First-principles data

crystal	system	theory	remark	result
reaction Ru(CH3C(O)CHC(CH2)O)(acac)2* → Ru(acac)2* + CH3C(O)CHC(CH2)O* on Ru(0001)	acac: acetylacetonate	harmonic transition-state theory on optB88-vdW//rev-vdW-DF2	the same calculation in rev-vdW-DF2 missed its lab check on barriers; close to its periodic image, so may depend on the cell's size; the barrier may be too low, as DFT didn't follow the whole path	log10(kf/s⁻¹) at 200 °C 7.3; log10(kf/s⁻¹) at 300 °C 8.3; log10(kf/s⁻¹) at 400 °C 9.1; log10 kb (s⁻¹ per site, unit coverages) at 300 °C 5.5
dissociation of cyclo[CH2CH2CH2CHCH]* into cyclo[CH2CH2CHCHCH]* and H* on the Ru/Si-terminated (110) slab of CsCl-type RuSi	-	harmonic transition-state theory on rev-vdW-DF2	this method missed its lab check on barriers	log10(kf/s⁻¹) at 200 °C 3.9; log10(kf/s⁻¹) at 300 °C 5.5; log10(kf/s⁻¹) at 400 °C 6.7; log10 kb (s⁻¹ per site, unit coverages) at 300 °C 7.8; log10 of the reactive sticking coefficient at 300 °C -3.3
dissociation of adsorbed Rh(CH2CHCH) into Rh* and CH2CHCH* on Rh(211)	-	harmonic transition-state theory on r2SCAN+rVV10//rev-vdW-DF2	the same calculation in rev-vdW-DF2 missed its lab check on barriers; the saddle has no imaginary mode on a rigid slab; the slab's lower magnetic state isn't used	log10(kf/s⁻¹) at 200 °C 8.3; log10(kf/s⁻¹) at 300 °C 9.0; log10(kf/s⁻¹) at 400 °C 9.5; log10 kb (s⁻¹ per site, unit coverages) at 300 °C 10.4
the reaction TaF2* + H* → TaF* + HF* on Al-terminated Al3Ta(110)	-	harmonic transition-state theory on r2SCAN+rVV10//rev-vdW-DF2	the same calculation in rev-vdW-DF2 missed its lab check on barriers; the saddle is only one stage's, and another may be higher; DFT didn't follow the whole path	log10 of the forward rate coefficient in s⁻¹ per surface site at 200 °C, for unit coverages of the reactants -6.4; log10 of the forward rate coefficient in s⁻¹ per surface site at 300 °C, for unit coverages of the reactants -3.0; log10 of the forward rate coefficient in s⁻¹ per surface site at 400 °C, for unit coverages of the reactants -0.5; log10 kb (s⁻¹ per site, unit coverages) at 300 °C 10.5
SiFCH3* → CH3* + SiF* over the Si-terminated (011) facet of IrSi (b < a < c)	-	harmonic transition-state theory on rev-vdW-DF2	this method missed its lab check on barriers	log10(kf/s⁻¹) at 200 °C 3.4; log10(kf/s⁻¹) at 300 °C 5.0; log10(kf/s⁻¹) at 400 °C 6.2; log10 kb (s⁻¹ per site, unit coverages) at 300 °C 5.8
conversion of adsorbed Ti(NH)F3 to adsorbed Ti(HF)NF2 on the N/Ti-terminated TiN(100) surface	-	harmonic transition-state theory on optB88-vdW//rev-vdW-DF2	the same calculation in rev-vdW-DF2 missed its lab check on barriers	log10(kf/s⁻¹) at 200 °C -12.8; log10(kf/s⁻¹) at 300 °C -8.1; log10(kf/s⁻¹) at 400 °C -4.8
elementary step Ir(CH2CHCH2)(CO)3* + * → Ir(CO)3* + CH2CHCH2* on Ir(111)	-	harmonic transition-state theory on r2SCAN+rVV10//rev-vdW-DF2	the same calculation in rev-vdW-DF2 missed its lab check on barriers; a bond is so stretched that an adsorbate may be little more than its pieces; a ligand is bound by another atom than usual; it probably has a faster way to split	log10(kf/s⁻¹) at 200 °C 6.7; log10(kf/s⁻¹) at 300 °C 7.6; log10(kf/s⁻¹) at 400 °C 8.3
surface step NH3* + Br* → NH2* + HBr* on the (321) face of molybdenum	-	harmonic transition-state theory on r2SCAN+rVV10//rev-vdW-DF2	the same calculation in rev-vdW-DF2 missed its lab check on barriers; only an estimate, as no saddle converged	log10 of the forward rate coefficient in s⁻¹ per surface site at 200 °C, for unit coverages of the reactants -3.8; log10 of the forward rate coefficient in s⁻¹ per surface site at 300 °C, for unit coverages of the reactants -0.9; log10 of the forward rate coefficient in s⁻¹ per surface site at 400 °C, for unit coverages of the reactants 1.2; log10 kb (s⁻¹ per site, unit coverages) at 300 °C 11.7
reaction Al(N(CH3)2)2(EtCp)* → Al(N(CH3)2)(EtCp)* + N(CH3)2* on Al/Co-terminated CoAl(110)	-	harmonic transition-state theory on rev-vdW-DF2	this method missed its lab check on barriers	log10(kf/s⁻¹) at 200 °C 2.5; log10(kf/s⁻¹) at 300 °C 4.2; log10(kf/s⁻¹) at 400 °C 5.4; log10 kb (s⁻¹ per site, unit coverages) at 300 °C 3.0; log10 of the reactive sticking coefficient at 300 °C 0.0
bromine transfer from adsorbed SiH2Br2 to the Si-terminated (10-11) surface of hexagonal MoSi2 to form adsorbed SiH2Br	-	harmonic transition-state theory on rev-vdW-DF2	this method missed its lab check on barriers; the saddle is mainly another motion than the bond's breaking; further bonds break past the saddle	log10(kf/s⁻¹) at 200 °C 9.6; log10(kf/s⁻¹) at 300 °C 10.0; log10(kf/s⁻¹) at 400 °C 10.3; log10 of the reactive sticking coefficient at 300 °C -2.4
reaction Mo(N(CH3)2)3(NH2)* → Mo(N(CH3)2)3* + NH2* on Mo/N-terminated β-Mo2N(001)	-	harmonic transition-state theory on optB88-vdW//rev-vdW-DF2	the same calculation in rev-vdW-DF2 missed its lab check on barriers	log10(kf/s⁻¹) at 200 °C 9.0; log10(kf/s⁻¹) at 300 °C 9.9; log10(kf/s⁻¹) at 400 °C 10.5; log10 kb (s⁻¹ per site, unit coverages) at 300 °C 6.0
dissociation of adsorbed Al(C2H5)2(acac) into adsorbed Al(C2H5)2 and adsorbed acac on Al/Ni-terminated NiAl(110)	acac: acetylacetonate	harmonic transition-state theory on RPBE//rev-vdW-DF2	DFT didn't follow the whole path; the reactant is unbound in this method, so this means little	log10(kf/s⁻¹) at 200 °C 3.5; log10(kf/s⁻¹) at 300 °C 5.4; log10(kf/s⁻¹) at 400 °C 6.7